DFT results

PET-MAD-S 1.6 (machine-learned potential) gives Tl3AgNa2S6 (C2/m) an average volume per atom of 21.7 Å^3/atom.